Calculated properties

Task: estimate the one-shot HSE06 on r²SCAN+rVV10 orbitals and geometries result for a substrate-free ZrO<sub>2</sub> film with a thickness of 6 cation layers, cut parallel to the (111) plane of the polar Pca21 crystal (polarization along c, 1 OH⁻ added on the face P points toward and 1 H⁺ on the face it points away from, 2 Al replacing Zr with 1 O vacancy per 46 Å² cell, dopants in the middle of the film) (remark: not checked against measurements).
Answer: solution energy (taking up corundum and giving off monoclinic ZrO2) 1.246 eV per Al

Task: estimate the one-shot HSE06 on r²SCAN+rVV10 orbitals and geometries result for an isolated slab with 6 metal-atom layers built from bulk antipolar Pbca HfO<sub>2</sub> in the (001) orientation (a × b × c = 10.0 × 5.2 × 5.0 Å for indexing, unterminated, 1 Al_Hf and 1 H_i in a 52 Å² surface cell, dopants in the surface-most cation layer) (remark: not checked against measurements).
Answer: solution energy (taking up corundum and H2O and giving off monoclinic HfO2) -0.923 eV per Al